First-principles data

Task: estimate the r2SCAN+rVV10 result for triclinic C12H18Cl4N2 [No. 2].
Answer: volume 10.3 Å³/atom